First-principles data

trigonal InGaAlAs3 (indium gallium aluminum arsenide) in #156, neutral As-on-Ga antisite defect (AsGa), 24-atom supercell
functional: GGA-PBE
mean outward shift of the defect site's first shell of neighbours: 0.097 Å
largest shift of a host atom: 0.116 Å